Calculated properties

cleavage of the NiCl(OH2)–Cl bond in gas-phase NiCl2(OH2) was studied in CCSD(T)//ωB97X-D3(BJ) (remark: not checked against measurements), where its bond dissociation energy at 0 K equals 3.25 eV.
Tetrakis(dimethylamido)molybdenum adsorbed on methylated amorphous SiO2 (a model of SiOCH), with 2.8 Si-CH3 and 1.4 OH per nm² (1.45 nm² cell, gas at 10 Pa) was studied in transition-state theory on rev-vdW-DF2//r2SCAN+rVV10 (remark: not checked against measurements; one patch of a glass that a learned potential made; the slab may have a lower form), where its lg θeq for molecular adsorption at 250 °C, with no reactions considered equals -7.0.
Vanadium (V, which isn't a vacancy) on Ti's site in anatase TiO2 (I41/amd) (in its lowest form at each charge) was studied in hybrid DFT (HSE06) (remark: an unsure charge correction; the supercell may bias an open shell's anisotropy; not checked against measurements), where its Fermi level above EV at which the stable charge state changes between +1 and 0, for a hydrostatic volume change of +1.5% equals 2.077 eV, its CTL (+1/0) referenced to the valence band edge, +2% in-plane biaxial strain on (001) equals 2.100 eV and its CTL (+1/0) from the valence band edge at +1% strain, [100] uniaxial loading, most favourable orientation equals 2.077 eV.
Within rev-vdW-DF2//r2SCAN+rVV10, the reaction Al (second layer) + Si (top layer) → Al (top layer) + Si (second layer) (direct exchange between the top two layers; the two bonded atoms swap places directly, with no adatom or vacancy to help) on clean Si(001)-2×1, strained by +3.0% in its plane (2.51 nm² cell) (remark: not checked against measurements; a bare dimer is flat rather than buckled in some state; its electronic state is in doubt; on this stretched face a flat dimer may be lower) is found to have an energy of reaction of -0.47 eV.